Calculated properties

Compound & Space group & Functional & Formation energy [eV per atom] \\
\hline
AgGd$_{2}$Ge$_{2}$ & P4/mbm, #127 & DFT-PBE & -0.7 \\